Computed values

crystal; symmetry; case; theory; result
GaB2As3; Imm2; -; DFT (PBEsol); volume 16 Å³ per atom
Ca6CuAu2Bi3; Immm; -; optB88-vdW; energy of formation -0.8 eV per atom
BeZnTe2; P-4m2; +0.8% uniaxial strain along [110]; r2SCAN meta-GGA; "lattice constant a 4.165 Å; lattice constant c 5.909 Å; density 5.340 g/cm³; mean distance to the nearest neighbour 2.521 Å; shortest distance from Te to its first shell of neighbours 2.486 Å; longest distance from Te to its first shell of neighbours 2.624 Å"
BiKO2; C2/c; -; B1WC; theoretical band gap 2.8 eV
B5P3NSb; R3m; -; r2SCAN meta-GGA; energy of formation 0.0 eV per atom
ordered Mo0.75W0.25O3; Cm; at p = 4 GPa; r2SCAN meta-GGA; theoretical smallest direct gap 1.470 eV
V3NbLu4Si4; I-42m; -; AM05; theoretical band gap 0.0 eV
AlTi; Fd-3m; -; r²SCAN+D3(BJ)-ATM; "density of states within about 0.2 eV of the Fermi level 0.895 states/eV per atom; mean Fermi velocity 3.272 10⁵ m/s; spin polarisation near the Fermi level -25.58 %; largest spin moment on one atom 1.221 μB"